Simulation summary

Within GFN1-xTB (tight binding), a freestanding sheet of Mo2SeS3 (remark: doubtful: the cell and its end members may not have kept one structure) is found to have an energy of mixing from MoS2 and MoSe2 as such sheets of -1.961 meV/atom.

Within Stillinger-Weber (force field), a sheet of MoSeS (remark: doubtful: the cell and its end members may not have kept one structure) is found to have an energy of mixing from MoS2 and MoSe2 as such sheets of 13.54 meV/atom.

Within Stillinger-Weber (force field), a sheet of Mo3Se5S (remark: doubtful: the cell and its end members may not have kept one structure) is found to have an energy of mixing from MoS2 and MoSe2 as such sheets of 5.779 meV/atom.

Within PW91, a freestanding sheet of Mo3SeS5 (remark: doubtful: it includes the strain energy of another functional's geometry) is found to have an energy of mixing from MoS2 and MoSe2 as such sheets of -0.896 meV/atom.